DFT results

[SevenNet-0 (machine-learned potential)] Al₂B₃N₃P₂ (#8): formation energy from the elements = -0.6 eV atom⁻¹
[MACE-MPA-0+D3(BJ) (machine-learned potential)] 24R-SiC (R3m): formation energy from the elements = -0.3 eV atom⁻¹ [measured: SiC (phase not stated): formation enthalpy -65.3 kJ/mol (298 K)]
[DFT-PBEsol] dolomite CaMgC2O6 (R-3): lowest q = 0 optical phonon frequency ν_opt (minus sign if imaginary) = 150.6 cm⁻¹, orientationally averaged electronic relative permittivity εr,∞ = 2.808, isotropically averaged refractive index n(λ → ∞) = 1.676, birefringence (ne − no) = -0.190 [measured: refractive index 1.6 (dolomite, powder, at 589 nm, average over orientations), size of the birefringence 0.179 (dolomite, at 589 nm)]
[DFT-PBE] L11 CuNi: N(EF) = 0.778 states/eV per atom, ⟨vF⟩ = 3.895 10⁵ m/s
[DFT-PBE] Fe₁₆Er₆Si₇ (#225): unit cell dimension a = 11.71 Å
[DFT-PBE] In2AsSb (P3m1), +3% uniaxial strain along [0001], other dimensions held: elastic strain energy = 6.751 meV atom⁻¹, σ (uniaxial, tension positive) = 2.434 GPa
[MACE-MPA-0+D3(BJ) (machine-learned potential)] MgSnO2 (Amm2): formation energy from the elements = -1.9 eV atom⁻¹
[r²SCAN+rVV10] CoMo₂ (#225): DOS within ~0.2 eV of EF = 1.187 states/eV per atom, ⟨vF⟩ = 3.517 10⁵ m/s